Calculated properties

| formula | system | theory | remark | result |
|---|---|---|---|---|
| thermal ALD of Ni on Ni(111) from Ni(EtCp)2, then O2, then NH3 | doses: 10 Pa for 2 s then 100 Pa for 10 s then 100 Pa for 10 s, with 5 s purges | a mean-field microkinetic model on RPBE//rev-vdW-DF2 (worse than guessing on published processes) | this model missed its lab check; the model has no sink for the precursor's carbon, so any that stays limits growth; saturation is unsure, as dense layers rebuild the surface; no growth of Ni, with solid NiO favoured; that may be false, as this functional puts deposition too far uphill | net Ni growth per cycle at 100 °C 0.00 atoms/nm²; net Ni growth per cycle at 200 °C 0.00 atoms/nm² |
| NiSi thermal ALD with an AB sequence of Ni(tmeda)Cl2 and SiH3CH3 on Ni/Si-terminated NiSi(010) (axes b < a < c) | doses: 10 Pa for 2 s then 100 Pa for 10 s, with 5 s purges, tmeda: tetramethylethylenediamine | a mean-field microkinetic model on rev-vdW-DF2 (worse than guessing on published processes) | this model missed its lab check; growth from the precursor alone may be false; the model has no sink for the precursor's carbon, so any that stays limits growth; some by-products' volatility is assumed; saturation is unsure, as dense layers rebuild the surface; self-limited growth, with solid C favoured; the amount may depend on the film's assumed reach | net Ni growth per cycle at 200 °C 10 atoms/nm²; net Si growth per cycle at 200 °C 8.2 atoms/nm² |